When trigonal GaSiO3 [No. 162] is calculated with GGA-PBEsol, the electron effective mass m* is 0.37 mₑ. We ran WC on a neutral S vacancy (next to 1 Bi and 5 Sr) in Sr3BiS4 [I4/mmm] (32-atom cell) and found that its density of states within about 0.4 eV of the Fermi energy is 0.276 states/eV per atom. We ran HSE12s on Ti3AgTe6 [R-3] and found that its computed band gap E_g is 0.00 eV. We ran SevenNet-0 (machine-learned potential) on monoclinic Zn8CdSe9 [No. 8] (intermediate pair) and found that its pairwise interaction energy ΔE_int (positive = repulsive) is -0.043 eV.